Calculated properties

ferroelectric lithium niobate (R3c, no. 161), Sc_Nb / r2SCAN (remark: the spin is unsure; this charge state isn't settled) / on-site magnetic moment of Sc in the +4 charge state, integrated over the PAW sphere: -0.02 μ_B / on-site magnetic moment of Sc in the +1 charge state, integrated over the PAW sphere: -0.01 μ_B